DFT results

formula, case, functional, remark, "built-in voltage (top electron barrier minus bottom, at zero displacement field) [V]"
a shorted capacitor of wurtzite Al0.67Sc0.33N (0001) on Al(111) and under Ru(0001), "8 cation planes thick, ordered alloy with zigzag chains of the rarer cation, fcc Al and hcp Ru strained to fit the film, abrupt single-domain model", r2SCAN+rVV10, "not checked against measurements; an electrode reconstructed; such voltages were far off in lab checks, mostly with the wrong sign", 0.51
a shorted capacitor of tetragonal (P4mm) PbZr0.5Ti0.5O3 (001) between Ir-ended IrAl(001) electrodes, "16 cation planes thick, ending in (Zr,Ti)O2 below and PbO above, ordered alloy, CsCl-type IrAl strained to fit the film, abrupt single-domain model", RPBE on r2SCAN+rVV10 geometries, "not checked against measurements; the electrode is strained by up to 5.7%; sensitive to the k-mesh; carriers spilled into the film in r2SCAN+rVV10, so barriers and fields reflect a pinned band edge, not the interface; such voltages were far off in lab checks, mostly with the wrong sign", 0.74